r2SCAN meta-GGA run on Pb2GeSi (space group P3m1) finished: cell volume per atom = 29.8 Å³ per atom
r2SCAN meta-GGA run on FrKF2 (space group R-3m) (remark: without LO-TO splitting) finished: highest Γ-point phonon frequency = 240 cm-1
MS-PBEl run on La2AlInO6 (space group R-3) (remark: doubtful: it includes the strain energy of another functional's geometry) finished: enthalpy of formation = -2.85 eV/atom
MACE-MPA-0 (machine-learned potential) run on Ba2Co3S5 (space group Cmmm) (remark: not the ground state; doubtful: it relaxed to a cell whose proportions differ from the given one's by over 8%) finished: cell volume per atom = 23.3 Å³ per atom
r2SCAN+D3(BJ) run on GeInSbSe (space group P3m1) finished: enthalpy of formation = -0.28 eV/atom
PET-OMat-S (machine-learned potential) run on Sr2Pd2Au2Si3Ge (space group C2) finished: enthalpy of formation = -0.61 eV/atom
r2SCAN meta-GGA run on ZrMo2O8 (space group C2/c), -2.25% uniaxial strain along [001], other dimensions held finished: total energy per atom referenced to zero strain = 4.175 meV atom⁻¹, axial stress under uniaxial loading (tensile positive) = -4.641 GPa
MACE-MPA-0 (machine-learned potential) run on Al4P3As (space group P-4m2), (001) plane strained biaxially by +2%, remaining dimensions unchanged finished: total energy per atom referenced to zero strain = 10.60 meV atom⁻¹, mean in-plane normal stress in the tension-positive convention = 3.848 GPa
r2SCAN meta-GGA run on Ti2Ag (space group I4/mmm), -2% strain applied along the [100] axis finished: lowest optical phonon frequency at Γ (imaginary shown as negative) = 126.4 cm-1
r2SCAN-L run on MoGe (space group P4/nmm) finished: DOS near EF (about ±0.2 eV) = 0.313 states/eV per atom, average Fermi velocity = 4.394 10⁵ m/s
HISS run on Ti3WPt2 (space group P4/mmm) finished: DOS near EF (about ±0.2 eV) = 0.510 states/eV per atom
BLYP run on V2TaSn (space group Cmcm) finished: computed energy band gap = 0.00 eV
r2SCAN meta-GGA run on Cu2HgGeS2Se2 (space group Fmm2) (remark: doubtful: the gap is so narrow that the bands may be inverted) finished: directionally averaged hole effective mass (harmonic mean) = 0.635 m0
HSE12s run on V2Co3Al (space group P4/mmm) finished: computed energy band gap = 0.00 eV
DFT (PBEsol) run on TiSe2 (space group P42/mnm) finished: DOS near EF (about ±0.2 eV) = 0.214 states/eV per atom
optB88-vdW+SOC run on B2 MnZn finished: DOS near EF (about ±0.2 eV) = 0.664 states/eV per atom, maximum site-projected spin moment = 3.060 μB, maximum absolute site-resolved orbital moment m_orb = 0.013 μB; vs measured: Mn0.50Zn0.50 (alloy, β1, CsCl type, Pm-3m): ordered moment = 3.4 μB (for Mn, canted, total Mn moment, neutron diffraction)